DFT results

Q: What does DFT (r2SCAN) give for the bound F–vacancy pair, with the vacancy on the Ta site, in TiTaN2 (#141) (F next to 6 N and 2 Ta and 1 Ti, one Ti atom moved from its own site to a site of Ta) (remark: the real crystal is probably full of vacancies, unlike this ideal one)?
A: The lowest of the three local vibrational mode energies of F (host atoms fixed) is 34 meV, the energy quantum of the second-highest of the three localised fluorine vibrations with the host held fixed is 57 meV and the energy of the highest of the three local vibrational modes of F in a frozen host lattice is 61 meV.